Calculated properties

1. TiSi2 (Fddd, no. 70), osmium at the titanium position (Os_{Ti}), chemical-potential range limited by precipitation of the pure elements or by vacancies forming spontaneously, without other compounds as competing phases: PBEsol on r2SCAN geometries (remark: not checked against measurements) solution energy (Ti-rich, Os from bulk Os) 0.76 eV, solution energy (Si-rich, Os from bulk Os) -1.25 eV